Simulation summary

| Crystal | Space group | Case | Method | Remark | Result |
|---|---|---|---|---|---|
| FePb2 | I4/mcm, tetragonal | - | PBEsol+DMFT | - | maximum long-time d-shell magnetic moment in the paramagnetic phase 2.430 μB; instantaneous d-shell moment (maximum over sites) 2.659 μB |
| HfTiAsP | P6_3mc, hexagonal | neutral Ti_i defect, 32-atom cell | optB88-vdW | - | average DOS within approximately ±0.4 eV of the Fermi level 0.420 states/eV per atom |
| Sr4Nb3SbO14 | Cm | - | LAK | doubtful: it includes the strain energy of another functional's geometry | Sr2Nb2O7–Sr2Sb2O7 mixing energy (Cmc21 endmembers as reference) -4.550 meV atom⁻¹ |
| Cd2ZnSeTe2 | Cmc2_1, orthorhombic | (100) slab, 19.8 Å film | PET-OMAD-S (machine-learned potential) | - | E_surf 0.25 J/m^2 |
| B3Si | Imma, orthorhombic | Br_B defect (site 4 of 4), 1 in 48 | LDA | doubtful: it includes the strain energy of another functional's geometry | substitution energy E_sub 6.32 eV |
| Fe2CoNi | Pmmm, orthorhombic | (110) slab, 8.1 Å film | MACE-MPA-0 (machine-learned potential) | - | E_surf 2.10 J/m^2 |
| Nb2Au | - | slab model of the (100) surface, about 8 Å thick, with Zr for the outermost Nb | HSE06 | doubtful: the average over energy may be far from the value at the Fermi level itself, and can even change the other way | average DOS within approximately ±0.2 eV of the Fermi level 0.749 states/eV per atom |
| SrYIr4 | F-43m, cubic | neutral Y_Ir defect, 24-atom cell | vdW-DF3-opt1 | - | average DOS within approximately ±0.4 eV of the Fermi level 0.715 states/eV per atom |
| Sc3FeC3 | Cmcm, orthorhombic | Mo_Fe defect, 1 in 4 | PET-OMat-S (machine-learned potential) | - | substitution energy E_sub 0.09 eV |
| TaW5 | C2/m, monoclinic | (110) slab, 9.0 Å film | EAM (force field) | - | E_surf 2.88 J/m^2 |
| KNO2 | P2_1/c, monoclinic | (010) slab, 14.3 Å film | HSE06 | - | ionisation energy 6.19 eV |
| orthorhombic CuGeO3 | Pmma, orthorhombic | Pd_Ge defect, 25% Pd | PBEsol | not the ground state | total spin moment per cell 0.000 μB; largest local spin magnetic moment μ_spin 0.000 μB |
| La2CuZn4Al3 | P-4m2 | - | PET-OMat-S (machine-learned potential) | - | bulk modulus B0 71 GPa |
| HfTi4MoN6 | C2/m, monoclinic | neutral O_i defect, 36-atom cell | r2SCAN | - | maximum host-atom displacement 0.445 Å |
| Bi6SeS5Te3 | Cm, monoclinic | - | HSE06+D3 | - | mean Se–neighbor distance (3 nearest neighbors) 2.850 Å; mean S–neighbor distance (3 nearest neighbors) 2.734 Å |
| Mg3PdZn | C2/m, monoclinic | (110) slab, 8.7 Å film | HSE06 | doubtful | average DOS within approximately ±0.2 eV of the Fermi level 0.301 states/eV per atom |